Relaxed structures from a DFT study of an N vacancy near the interface of Al2O3 on Al0.25Ga0.75N(0001)

They can include metastable forms and reference structures, such as a clean host or a free molecule. Learned potentials proposed many of the starting structures, and made any amorphous part.

A reaction's end (Al71Ga56H6N74O79, charge +1), relaxed in r2SCAN:
286
Lattice="11.4785 0 0 -0.4415 11.47 0 -0.3357 -0.4538 23.5157" pbc="T T T"
N 3.489 0.869 0.023
N 5.574 3.162 0.043
N 8.718 2.384 0.149
N 2.53 3.977 0.115
N 10.942 4.777 0.098
N 7.831 5.479 0.06
N 0.796 10.068 0.064
N 0.354 1.662 0.205
N 4.711 6.276 0.199
N 1.748 7.044 0.237
N 6.913 8.584 0.188
N 6.536 0.15 0.324
N 10.014 7.822 0.301
N 3.942 9.318 0.257
N 9.116 10.911 0.335
Al 5.175 1.446 0.724
Ga 2.182 2.164 0.717
Ga 10.469 2.992 0.736
Ga 7.342 3.704 0.677
Ga 2.563 10.607 0.742
Ga 4.321 4.45 0.757
Ga 1.215 5.224 0.78
Ga 9.559 5.976 0.785
Ga 6.535 6.751 0.771
Al 3.486 7.557 0.831
Ga 0.343 8.289 0.763
Ga 10.954 11.321 0.798
Al 8.283 0.709 0.882
Ga 8.659 9.08 0.889
Al 5.66 9.825 0.861
N 5.168 1.377 2.674
N 2.152 2.151 2.699
N 10.512 2.946 2.695
N 7.393 3.71 2.683
N 4.313 4.482 2.723
N 1.235 5.265 2.736
N 9.596 5.982 2.744
N 6.518 6.792 2.733
N 3.39 7.551 2.725
N 0.372 8.205 2.695
N 2.53 10.647 2.744
N 8.247 0.667 2.768
N 8.722 9.084 2.814
N 5.647 9.884 2.756
N 10.967 11.336 2.779
Ga 0.79 9.993 3.222
Al 6.503 0.176 3.339
Al 3.442 0.928 3.333
Ga 5.635 3.187 3.311
Ga 2.55 3.959 3.332
Ga 7.818 5.487 3.346
Ga 4.75 6.275 3.344
Al 1.683 6.994 3.335
Ga 10.046 7.769 3.337
Ga 3.86 9.349 3.349
Ga 0.37 1.694 3.351
Ga 8.732 2.468 3.35
Ga 10.943 4.729 3.361
Ga 6.946 8.571 3.399
Ga 9.169 10.878 3.396
H 0.734 9.429 4.859
N 6.534 0.182 5.245
N 1.683 6.978 5.242
N 3.447 0.952 5.25
N 0.308 1.813 5.307
N 8.782 2.483 5.315
N 5.653 3.238 5.272
N 2.557 3.978 5.289
N 10.918 4.73 5.327
N 7.796 5.549 5.303
N 4.792 6.337 5.305
N 9.999 7.816 5.3
N 3.785 9.418 5.31
N 6.989 8.581 5.355
N 9.237 10.849 5.359
H 0.959 10.974 5.847
Ga 8.292 0.692 5.934
Ga 5.216 1.47 5.908
Ga 7.414 3.745 5.92
Ga 4.325 4.524 5.888
Ga 1.226 5.219 5.948
Ga 9.577 6.013 5.915
Al 6.527 6.819 5.907
Ga 3.42 7.586 5.918
Ga 0.307 8.147 5.892
Al 8.744 9.097 5.934
Ga 5.634 9.877 5.922
Ga 2.108 2.217 5.954
Al 10.486 3.008 5.953
Al 2.673 10.763 6.016
Ga 11.34 0.106 6.063
N 4.273 4.51 7.829
N 6.536 6.822 7.794
N 0.357 8.356 7.814
N 8.756 9.117 7.825
N 8.285 0.72 7.889
N 5.166 1.463 7.857
N 2.058 2.244 7.93
N 10.497 2.928 7.863
N 7.444 3.715 7.872
N 1.251 5.242 7.921
N 9.62 6.033 7.856
N 3.434 7.639 7.864
N 5.586 9.888 7.864
N 2.59 10.63 7.868
N -0.082 -0.009 7.981
Ga 5.634 3.256 8.45
Ga 4.762 6.311 8.417
Ga 6.965 8.627 8.446
Ga 6.502 0.207 8.515
Ga 3.405 0.963 8.548
Al 8.749 2.465 8.475
Al 2.577 3.99 8.487
Ga 10.905 4.742 8.515
Ga 7.841 5.54 8.474
Ga 1.684 7.072 8.499
Ga 10.057 7.815 8.5
Al 3.87 9.381 8.495
Ga 0.807 10.127 8.537
Ga 9.174 10.897 8.536
Al 0.331 1.732 8.585
N 4.769 6.293 10.333
N 8.78 2.479 10.356
N 5.607 3.285 10.382
N 2.656 3.998 10.392
N 7.816 5.552 10.418
N 10.071 7.778 10.441
N 6.941 8.71 10.377
N 3.86 9.423 10.38
N 6.46 0.217 10.471
N 3.37 0.91 10.5
N 0.307 1.706 10.517
N 10.877 4.714 10.48
N 1.69 7.05 10.465
N 0.85 10.059 10.493
N 9.208 10.897 10.471
Ga 7.409 3.732 10.929
Ga 1.237 5.219 10.893
Ga 5.13 1.53 11.049
Al 4.387 4.577 10.994
Ga 6.504 6.876 10.965
Ga 3.495 7.607 10.984
Ga 8.748 9.117 11.014
Al 5.6 9.918 11.005
Ga 8.275 0.702 11.085
Ga 2.088 2.253 11.093
Al 10.457 2.95 11.064
Al 2.555 10.611 11.119
Ga -0.06 -0.168 11.198
Ga 9.544 6.026 11.178
Ga 0.342 8.273 11.152
H 8.293 0.707 12.617
O 4.748 4.774 12.75
O 1.172 5.009 12.718
O 6.601 7.349 12.728
O 5.34 9.911 12.74
O 7.342 3.378 12.757
O 3.869 7.479 12.783
O 9.074 8.956 12.828
O 4.738 2.035 12.86
O 10.408 2.992 12.882
O 2.59 10.785 12.91
O 1.875 2.446 13.001
O 9.01 6.11 13.005
O 0.239 7.882 13.044
O -0.24 10.728 12.99
Al 5.697 3.4 13.636
Al 8.159 7.645 13.566
Al 0.511 3.59 13.684
Al 5.323 8.294 13.705
Al 8.762 2.853 13.761
Al 3.989 6.033 13.81
Al 0.843 6.385 13.791
Al 4.166 10.74 13.842
Al 3.321 2.18 14
Al 10.578 9.192 13.959
Al 1.145 11.158 14.193
O 8.696 1.28 14.63
O -0.354 5.344 14.594
O 2.408 6.173 14.663
O 5.553 0.402 14.823
O 4.149 3.559 14.844
Al 9.341 5.701 14.797
O 6.97 8.562 14.761
O 5.107 6.776 14.92
O 4.24 9.305 14.87
O 3.106 0.69 14.994
O 9.611 7.596 14.988
O 0.444 0.802 15.066
O 6.694 2.914 15.089
O 9.037 3.952 15.064
O 0.75 9.647 15.121
O 9.477 10.191 15.122
Al 10.171 0.445 15.268
Al 7.051 1.088 15.445
O 0.869 3.357 15.412
O 7.529 5.851 15.519
Al 8.004 9.547 15.854
Al 6.514 7.232 16.015
Al 7.504 4.14 16.186
Al -0.113 4.74 16.339
Al 4.519 0.756 16.359
Al 2.354 6.354 16.433
O 7.271 11.015 16.422
Al 0.557 1.929 16.559
Al 4.35 3.871 16.589
Al 4.031 9.03 16.56
O 2.516 8.102 16.742
O 10.315 1.277 16.792
O 9.749 5.688 16.821
Al 0.991 9.115 16.776
O 0.735 6.148 16.883
Al 9.652 7.471 16.909
O 6.151 1.346 17.046
O 7.991 8.166 16.985
O 3.813 2.271 17.122
O 5.931 4.43 17.228
O 5.312 7.945 17.225
O 3.266 5.117 17.3
O 10.808 8.778 17.302
O 3.954 10.662 17.301
O -0.206 3.409 17.558
O 8.488 3.7 17.671
Al 7.159 0.296 17.944
O 1.518 1.326 18.001
Al 9.608 2.382 17.959
O 1.569 9.807 18.366
Al 9.075 5.244 18.56
O 8.483 1.109 18.665
Al 3.255 2.225 18.798
O 9.724 7.112 18.87
Al 5.064 7.576 18.944
Al 5.884 4.539 19.049
Al 10.273 9.207 18.974
Al 1.519 -0.087 19.104
O 5.897 10.708 19.097
O 2.103 3.586 19.217
Al 2.92 5.217 19.245
O 8.678 10.017 19.216
Al 4.083 10.567 19.215
O -0.633 10.919 19.185
Al 0.277 3.353 19.337
O 4.644 5.914 19.317
O 3.741 8.727 19.271
O 1.683 6.558 19.362
O 3.395 0.521 19.477
O 10.557 2.055 19.487
O 4.782 3.18 19.522
O 10.636 4.832 19.511
Al 1.944 8.363 19.523
Al 9.845 0.387 19.567
O 7.52 5.118 19.573
Al -0.182 6.569 19.692
Al 7.102 9.602 19.726
O 6.487 8.009 19.809
O 0.116 8.428 19.954
O 1.576 -0.35 21.027
O 6.7 1.967 21.221
O 0.54 3.509 21.221
O 3.03 5.031 21.178
O 3.983 10.523 21.199
O 9.292 0.517 21.297
O 2.042 8.58 21.348
O 3.403 2.19 21.436
Al 5.216 2.834 21.398
O 5.781 4.656 21.419
Al 3.18 0.366 21.543
O 8.917 3.751 21.467
Al 7.574 5.03 21.501
O 10.811 6.283 21.457
O 7.226 9.668 21.502
O 7.995 6.827 21.597
O 4.813 7.547 21.604
O 10.012 9.187 21.622
Al 0.464 9.507 21.614
Al 2.233 3.539 21.744
Al 10.579 4.453 21.685
Al 6.611 7.983 21.749
Al 8.321 2.022 21.762
Al 4.461 5.798 21.841
Al 3.665 8.913 21.898
Al 9.604 7.446 21.988
Al 8.739 10.385 22.025
H 0.014 1.179 22.698
H 1.409 6.59 22.731
H 6.232 -0.322 22.813

A reaction's end (Al71Ga56H6N74O79, charge +1), relaxed in HSE06:
286
Lattice="11.4785 0 0 -0.4415 11.47 0 -0.3357 -0.4538 23.5157" pbc="T T T"
N 3.481 0.869 0.034
N 5.571 3.168 0.05
N 2.525 3.982 0.119
N 10.944 4.781 0.109
N 7.834 5.485 0.068
N 0.797 10.077 0.073
N 0.351 1.658 0.231
N 8.718 2.391 0.156
N 4.707 6.279 0.203
N 6.913 8.586 0.191
N 6.532 0.155 0.324
N 1.735 7.064 0.27
N 10.029 7.833 0.322
N 3.936 9.324 0.265
N 9.119 10.916 0.346
Al 5.167 1.449 0.723
Ga 2.178 2.168 0.724
Ga 10.47 2.995 0.744
Ga 7.341 3.71 0.678
Ga 4.314 4.454 0.758
Ga 1.216 5.239 0.788
Ga 9.563 5.987 0.792
Ga 6.532 6.754 0.771
Al 3.483 7.561 0.838
Ga 0.35 8.33 0.829
Ga 2.549 10.607 0.775
Ga 10.963 11.31 0.838
Al 8.278 0.713 0.879
Ga 8.659 9.083 0.89
Al 5.658 9.828 0.858
N 5.159 1.384 2.673
N 2.142 2.154 2.713
N 10.507 2.956 2.706
N 7.388 3.719 2.686
N 4.306 4.482 2.725
N 1.235 5.279 2.746
N 6.515 6.791 2.733
N 3.396 7.55 2.729
N 5.653 9.885 2.749
N 8.232 0.679 2.764
N 9.598 5.997 2.751
N 0.378 8.252 2.764
N 8.715 9.084 2.812
N 2.518 10.641 2.766
N 10.961 11.328 2.808
Al 6.49 0.178 3.324
Al 3.433 0.918 3.324
Ga 0.354 1.683 3.337
Ga 8.724 2.475 3.343
Ga 5.63 3.19 3.304
Ga 2.543 3.965 3.335
Ga 7.822 5.495 3.346
Ga 4.749 6.273 3.342
Al 1.684 7.015 3.349
Ga 3.865 9.351 3.329
Ga 10.943 4.742 3.359
Ga 10.051 7.786 3.354
Ga 6.946 8.568 3.391
Ga 9.149 10.88 3.368
Ga 0.791 10.01 3.489
N 6.496 0.182 5.235
N 3.431 0.922 5.25
N 0.283 1.774 5.31
N 8.773 2.487 5.315
N 5.649 3.235 5.271
N 2.538 3.977 5.295
N 10.923 4.74 5.325
N 7.814 5.555 5.305
N 4.796 6.316 5.304
N 1.681 7.025 5.25
N 10.031 7.851 5.31
N 7 8.558 5.349
N 3.877 9.372 5.293
N 9.111 10.851 5.338
Ga 0.371 8.38 5.807
H 0.963 10.839 5.81
Ga 8.213 0.717 5.928
Ga 5.199 1.476 5.9
Al 10.477 3.032 5.943
Ga 7.411 3.759 5.916
Ga 4.316 4.516 5.885
Ga 1.22 5.263 5.942
Ga 9.603 6.049 5.912
Al 6.53 6.805 5.905
Ga 3.431 7.57 5.912
Al 8.736 9.078 5.931
Ga 5.679 9.857 5.917
Ga 2.095 2.215 5.952
Al 2.825 10.698 5.997
Ga 11.064 0.19 6.083
H 1.571 -0.034 6.324
N 4.268 4.501 7.826
N 6.534 6.815 7.793
N 0.36 8.362 7.801
N 8.752 9.114 7.823
N 2.601 10.608 7.843
N -0.098 -0.022 7.946
N 8.276 0.72 7.885
N 5.16 1.458 7.85
N 2.052 2.233 7.925
N 10.494 2.923 7.853
N 7.437 3.716 7.867
N 1.249 5.242 7.916
N 9.622 6.033 7.853
N 3.44 7.629 7.86
N 5.594 9.884 7.86
Ga 5.629 3.252 8.446
Ga 4.761 6.301 8.416
Ga 6.965 8.617 8.446
Ga 6.492 0.202 8.517
Ga 3.403 0.951 8.537
Al 8.743 2.468 8.467
Al 2.571 3.988 8.481
Ga 10.906 4.743 8.507
Ga 7.846 5.539 8.469
Ga 1.676 7.078 8.478
Ga 10.074 7.816 8.479
Al 3.882 9.363 8.494
Ga 0.809 10.101 8.533
Ga 9.151 10.884 8.546
Al 0.325 1.728 8.578
N 8.777 2.481 10.345
N 4.77 6.286 10.332
N 5.605 3.28 10.377
N 2.651 3.992 10.386
N 7.815 5.55 10.413
N 10.072 7.777 10.43
N 6.941 8.707 10.374
N 3.86 9.419 10.374
N 6.458 0.215 10.469
N 3.367 0.905 10.487
N 0.303 1.698 10.506
N 10.876 4.712 10.47
N 1.691 7.048 10.454
N 0.85 10.062 10.484
N 9.206 10.894 10.471
Ga 7.405 3.732 10.925
Ga 1.235 5.219 10.885
Ga 5.126 1.526 11.043
Al 4.384 4.57 10.992
Ga 6.504 6.873 10.966
Ga 3.494 7.6 10.975
Ga 8.75 9.108 11.01
Al 5.599 9.915 11.003
Ga 8.274 0.707 11.075
Ga 2.086 2.249 11.086
Al 10.454 2.951 11.054
Ga 0.342 8.266 11.145
Al 2.556 10.609 11.114
Ga -0.06 -0.172 11.196
Ga 9.542 6.027 11.17
H 8.305 0.731 12.611
O 7.334 3.371 12.75
O 1.162 5.005 12.71
O 6.607 7.359 12.724
O 5.332 9.917 12.737
O 4.736 2.027 12.85
O 4.74 4.766 12.753
O 3.881 7.483 12.772
O 9.082 8.952 12.822
O 10.402 2.989 12.871
O 2.589 10.783 12.902
O 1.878 2.445 12.995
O 9.011 6.116 13
O 0.245 7.875 13.037
O -0.233 10.724 12.985
Al 5.692 3.386 13.636
Al 8.165 7.646 13.565
Al 0.504 3.589 13.677
Al 5.329 8.301 13.702
Al 8.752 2.85 13.758
Al 4.001 6.044 13.8
Al 0.845 6.378 13.788
Al 4.159 10.744 13.846
Al 3.324 2.165 13.993
Al 10.583 9.187 13.956
Al 1.143 11.146 14.194
O 8.702 1.277 14.624
O -0.355 5.341 14.585
O 2.418 6.169 14.649
O 5.556 0.403 14.819
O 4.16 3.528 14.849
Al 9.341 5.703 14.795
O 6.977 8.564 14.755
O 5.114 6.787 14.911
O 4.247 9.309 14.87
O 3.116 0.672 14.982
O 9.61 7.597 14.985
O 0.451 0.791 15.073
O 6.708 2.91 15.081
O 9.032 3.956 15.052
O 0.746 9.635 15.119
O 9.485 10.193 15.114
Al 10.176 0.444 15.267
Al 7.058 1.082 15.441
O 0.85 3.348 15.404
O 7.53 5.853 15.525
Al 8.017 9.542 15.845
Al 6.52 7.239 16.01
Al 7.51 4.14 16.184
Al -0.113 4.738 16.332
Al 4.531 0.748 16.359
Al 2.364 6.346 16.421
O 7.284 11.01 16.412
Al 0.555 1.928 16.562
Al 4.357 3.855 16.593
Al 4.036 9.026 16.56
O 2.521 8.097 16.73
O 10.318 1.285 16.785
O 9.754 5.684 16.812
Al 0.991 9.098 16.772
O 0.743 6.147 16.855
Al 9.652 7.464 16.912
O 6.163 1.334 17.038
O 7.995 8.168 16.977
O 3.821 2.257 17.13
O 5.935 4.415 17.231
O 5.315 7.942 17.225
O 3.27 5.107 17.293
O 10.807 8.772 17.302
O 3.96 10.657 17.303
O -0.198 3.412 17.558
O 8.496 3.702 17.668
Al 7.17 0.282 17.936
O 1.518 1.327 18.005
Al 9.614 2.382 17.958
O 1.562 9.797 18.362
Al 9.082 5.24 18.561
O 8.492 1.101 18.656
Al 3.254 2.223 18.804
O 9.726 7.097 18.859
Al 5.064 7.582 18.947
Al 10.284 9.215 18.972
Al 1.524 -0.091 19.103
Al 5.885 4.541 19.051
O 5.904 10.705 19.095
O 2.106 3.585 19.224
Al 2.923 5.215 19.246
O 8.686 10.013 19.228
Al 4.085 10.565 19.217
O -0.631 10.925 19.185
Al 0.278 3.356 19.34
O 4.645 5.918 19.31
O 3.737 8.728 19.269
O 1.678 6.558 19.357
O 3.394 0.516 19.476
O 10.555 2.059 19.485
O 4.78 3.187 19.528
O 10.639 4.832 19.511
Al 1.939 8.361 19.527
Al 9.847 0.39 19.572
O 7.523 5.113 19.576
Al -0.188 6.568 19.696
Al 7.108 9.606 19.738
O 6.482 8.019 19.82
O 0.11 8.424 19.958
O 1.579 -0.355 21.026
O 6.702 1.988 21.231
O 0.541 3.515 21.223
O 3.036 5.03 21.177
O 3.978 10.523 21.201
O 9.288 0.522 21.3
O 2.038 8.579 21.35
O 3.403 2.187 21.439
Al 5.215 2.844 21.405
O 5.783 4.667 21.423
O 8.92 3.757 21.478
Al 7.578 5.035 21.506
O 10.805 6.281 21.46
O 7.236 9.668 21.51
Al 3.176 0.363 21.551
O 8.003 6.833 21.608
O 4.811 7.552 21.61
O 10.02 9.19 21.638
Al 0.467 9.51 21.629
Al 2.235 3.541 21.744
Al 10.581 4.455 21.696
Al 8.321 2.03 21.771
Al 4.461 5.803 21.846
Al 6.613 7.986 21.755
Al 3.658 8.915 21.906
Al 9.614 7.451 22.009
Al 8.748 10.389 22.035
H 0.006 1.163 22.727
H 6.224 -0.318 22.815
H 1.377 6.631 22.767

A reaction's end (Al71Ga56H6N74O79, charge +1), relaxed in HSE06:
286
Lattice="11.4785 0 0 -0.4415 11.47 0 -0.3357 -0.4538 23.5157" pbc="T T T"
N 3.488 0.869 0.024
N 5.572 3.163 0.051
N 2.53 3.976 0.114
N 10.943 4.776 0.103
N 7.83 5.479 0.066
N 0.797 10.068 0.069
N 0.355 1.662 0.213
N 8.718 2.384 0.156
N 4.71 6.276 0.204
N 1.747 7.045 0.244
N 6.912 8.584 0.192
N 6.535 0.15 0.331
N 10.014 7.822 0.303
N 3.942 9.318 0.257
N 9.116 10.911 0.336
Al 5.173 1.446 0.726
Ga 2.183 2.165 0.719
Ga 10.47 2.992 0.742
Ga 7.341 3.704 0.68
Ga 2.565 10.608 0.742
Ga 4.318 4.451 0.759
Ga 1.217 5.224 0.782
Ga 9.559 5.976 0.785
Ga 6.534 6.752 0.773
Al 3.486 7.558 0.835
Ga 0.343 8.289 0.767
Ga 10.953 11.321 0.801
Al 8.282 0.708 0.886
Ga 8.659 9.082 0.889
Al 5.659 9.825 0.864
N 5.167 1.379 2.676
N 2.152 2.152 2.702
N 10.511 2.947 2.701
N 7.392 3.711 2.686
N 4.312 4.483 2.725
N 1.235 5.264 2.739
N 9.596 5.984 2.745
N 6.517 6.793 2.735
N 3.391 7.553 2.73
N 0.371 8.207 2.7
N 2.53 10.648 2.744
N 8.248 0.666 2.771
N 8.721 9.084 2.815
N 5.646 9.882 2.759
N 10.967 11.335 2.784
Ga 0.792 9.995 3.218
Al 6.502 0.176 3.338
Al 3.441 0.928 3.334
Ga 5.634 3.188 3.311
Ga 2.551 3.959 3.336
Ga 7.818 5.488 3.346
Ga 4.75 6.276 3.345
Al 1.682 6.995 3.337
Ga 10.045 7.77 3.339
Ga 0.369 1.694 3.353
Ga 8.731 2.469 3.351
Ga 10.942 4.73 3.363
Ga 6.947 8.571 3.4
Ga 3.859 9.352 3.35
Ga 9.168 10.876 3.397
H 0.763 9.429 4.866
N 6.533 0.183 5.244
N 1.684 6.975 5.245
N 3.445 0.951 5.252
N 0.306 1.814 5.308
N 8.78 2.484 5.316
N 5.653 3.238 5.273
N 2.558 3.976 5.291
N 10.917 4.733 5.329
N 7.796 5.549 5.304
N 4.791 6.337 5.306
N 10.002 7.819 5.302
N 3.787 9.418 5.311
N 6.989 8.581 5.355
N 9.235 10.851 5.361
H 0.957 10.978 5.848
Ga 8.29 0.693 5.933
Ga 5.215 1.47 5.905
Ga 7.412 3.746 5.919
Ga 4.325 4.523 5.889
Ga 1.227 5.216 5.947
Ga 9.575 6.015 5.916
Al 6.527 6.819 5.908
Ga 3.421 7.587 5.917
Ga 0.309 8.143 5.893
Al 8.744 9.097 5.935
Ga 5.634 9.877 5.919
Ga 2.105 2.216 5.955
Al 10.485 3.011 5.951
Al 2.675 10.762 6.015
Ga 11.332 0.113 6.068
N 4.272 4.511 7.829
N 6.535 6.822 7.794
N 0.357 8.357 7.814
N 8.756 9.12 7.826
N 8.283 0.72 7.888
N 5.164 1.464 7.855
N 2.057 2.244 7.93
N 10.497 2.93 7.862
N 7.44 3.718 7.87
N 1.25 5.244 7.921
N 9.62 6.035 7.856
N 3.434 7.638 7.864
N 5.586 9.89 7.862
N 2.588 10.631 7.866
N -0.083 -0.008 7.983
Ga 5.632 3.256 8.448
Ga 4.761 6.311 8.417
Ga 6.963 8.629 8.443
Ga 6.499 0.208 8.513
Ga 3.405 0.963 8.545
Al 8.748 2.468 8.469
Al 2.576 3.991 8.487
Ga 10.905 4.742 8.513
Ga 7.842 5.541 8.472
Ga 1.684 7.072 8.499
Ga 10.057 7.817 8.498
Al 3.87 9.383 8.491
Ga 0.808 10.128 8.535
Ga 9.173 10.901 8.536
Al 0.329 1.734 8.586
N 8.778 2.486 10.348
N 4.77 6.293 10.334
N 5.606 3.285 10.38
N 2.654 3.999 10.393
N 7.814 5.554 10.416
N 10.07 7.78 10.439
N 6.941 8.713 10.373
N 3.859 9.424 10.375
N 6.46 0.22 10.469
N 3.368 0.912 10.497
N 0.306 1.707 10.518
N 10.876 4.718 10.477
N 1.691 7.049 10.464
N 0.85 10.059 10.491
N 9.208 10.899 10.471
Ga 7.407 3.734 10.927
Ga 1.234 5.219 10.893
Ga 5.129 1.53 11.044
Al 4.386 4.576 10.994
Ga 6.505 6.88 10.964
Ga 3.497 7.608 10.979
Ga 8.748 9.118 11.012
Al 5.598 9.92 11.001
Ga 8.277 0.709 11.074
Ga 2.088 2.255 11.092
Al 10.455 2.954 11.059
Al 2.555 10.613 11.115
Ga -0.059 -0.168 11.195
Ga 9.541 6.029 11.175
Ga 0.342 8.272 11.152
H 8.304 0.74 12.61
O 1.159 5.006 12.718
O 6.608 7.362 12.724
O 5.333 9.916 12.736
O 7.336 3.379 12.753
O 4.74 4.77 12.755
O 3.879 7.484 12.775
O 9.082 8.956 12.825
O 4.741 2.031 12.854
O 10.403 2.993 12.877
O 2.59 10.787 12.906
O 1.881 2.448 13.002
O 9.01 6.118 13.004
O 0.242 7.878 13.043
O -0.233 10.728 12.989
Al 5.694 3.391 13.637
Al 8.165 7.65 13.566
Al 0.506 3.585 13.68
Al 5.329 8.301 13.7
Al 8.752 2.852 13.76
Al 3.998 6.046 13.803
Al 0.842 6.38 13.792
Al 4.162 10.742 13.843
Al 3.328 2.167 13.995
Al 10.584 9.194 13.955
Al 1.144 11.15 14.195
O 8.701 1.279 14.628
O -0.358 5.35 14.595
O 2.415 6.171 14.653
O 5.555 0.402 14.819
Al 9.338 5.705 14.796
O 6.976 8.565 14.757
O 4.161 3.532 14.851
O 5.113 6.787 14.912
O 4.247 9.309 14.869
O 3.114 0.677 14.988
O 9.604 7.598 14.989
O 0.45 0.795 15.074
O 6.707 2.91 15.083
O 9.032 3.958 15.056
O 0.747 9.641 15.123
O 9.485 10.194 15.117
Al 10.176 0.446 15.268
Al 7.056 1.083 15.44
O 0.846 3.352 15.408
O 7.528 5.853 15.53
Al 8.016 9.543 15.845
Al 6.518 7.24 16.009
Al 7.509 4.14 16.185
Al -0.117 4.738 16.334
Al 4.528 0.748 16.357
Al 2.36 6.344 16.425
O 7.282 11.011 16.412
Al 0.554 1.929 16.563
Al 4.356 3.855 16.594
Al 4.033 9.024 16.557
O 2.518 8.096 16.733
O 10.318 1.282 16.788
O 9.751 5.686 16.821
Al 0.99 9.1 16.773
O 0.742 6.141 16.868
Al 9.647 7.466 16.911
O 6.16 1.333 17.038
O 7.992 8.171 16.981
O 3.819 2.257 17.13
O 5.934 4.414 17.231
O 5.312 7.942 17.224
O 3.269 5.107 17.295
O 10.807 8.77 17.304
O 3.957 10.655 17.301
O -0.202 3.411 17.56
O 8.495 3.7 17.669
Al 7.167 0.283 17.934
O 1.516 1.329 18.009
Al 9.612 2.38 17.958
O 1.563 9.798 18.362
Al 9.079 5.237 18.561
O 8.49 1.099 18.655
Al 3.252 2.222 18.803
O 9.724 7.101 18.866
Al 5.062 7.578 18.943
Al 5.884 4.538 19.05
Al 10.28 9.21 18.974
Al 1.521 -0.092 19.103
O 5.902 10.703 19.091
O 2.105 3.584 19.225
Al 2.922 5.214 19.245
O 8.684 10.012 19.23
Al 4.084 10.562 19.212
O -0.633 10.92 19.186
Al 0.277 3.352 19.339
O 4.645 5.914 19.311
O 3.737 8.725 19.269
O 1.679 6.557 19.36
O 3.394 0.514 19.476
O 10.553 2.056 19.486
O 4.78 3.184 19.527
O 10.637 4.829 19.513
Al 1.94 8.36 19.524
Al 9.845 0.387 19.57
O 7.521 5.108 19.576
Al -0.187 6.566 19.693
Al 7.104 9.602 19.731
O 6.479 8.015 19.816
O 0.112 8.424 19.958
O 1.579 -0.357 21.025
O 6.701 1.983 21.23
O 0.54 3.512 21.221
O 3.034 5.03 21.178
O 3.981 10.52 21.196
O 9.286 0.518 21.298
O 2.04 8.578 21.347
O 3.404 2.186 21.434
Al 5.214 2.84 21.402
O 5.78 4.66 21.423
Al 3.18 0.362 21.54
O 8.918 3.752 21.477
Al 7.573 5.028 21.505
O 10.802 6.28 21.456
O 7.228 9.664 21.506
O 7.991 6.826 21.601
O 4.811 7.546 21.608
O 10.015 9.186 21.631
Al 0.466 9.506 21.616
Al 2.235 3.539 21.739
Al 10.579 4.452 21.69
Al 8.319 2.025 21.771
Al 4.461 5.798 21.846
Al 6.608 7.983 21.753
Al 3.663 8.911 21.896
Al 9.601 7.445 21.991
Al 8.74 10.385 22.024
H 0.012 1.181 22.709
H 1.414 6.593 22.74
H 6.231 -0.324 22.822
